## 4H-carborundum in P63mc, No. 186, N_i-O_i, 4H polytype, charge +1, Cs symmetry, local vibrational mode: the highest of 5 found about its light atoms
r²SCAN results
isotopic shift in harmonic frequency on replacing the defect's ¹⁴N with ¹⁵N: -32.5 cm-1
harmonic ¹⁶O → ¹⁸O isotope shift for the defect O atom: -2.7 cm-1
change in harmonic vibrational frequency when carbon-13 replaces one carbon-12 atom 1.44 Å from the defect's nitrogen: -8.2 cm-1

## α-quartz silicon(IV) oxide, Al_Si-Mg_Si, charge -1, C1 symmetry, local vibrational mode: the only one, an asymmetric O-O-Si stretch, in a phonon gap
r²SCAN results
remark: its lab check passed, but had no case like this; may lie within the host's longitudinal optical band
harmonic ¹⁶O → ¹⁸O isotope shift for the defect O atom: -29.5 cm-1

## diamond cubic elemental silicon, Zn_Si-O_i, charge 0, C2v symmetry, local vibrational mode: the only one
r²SCAN results
harmonic ¹⁶O → ¹⁸O isotope shift for the defect O atom: -33.5 cm-1

## baddeleyite-type hafnium(IV) oxide, Si_Hf-Ti_Hf, charge 0, C1 symmetry, local vibrational mode: the 2nd highest of 2, mainly a stretch of O-Si
r²SCAN results
remark: its lab check passed, but had no case like this; may lie within the host's longitudinal optical band
isotopic shift Δν in the harmonic approximation (³⁰Si relative to ²⁸Si at the Si atom of the defect): -7.3 cm-1
harmonic isotopic shift on replacing ¹⁶O with ¹⁸O at a site 1.66 Å from the defect's Si: -23.3 cm-1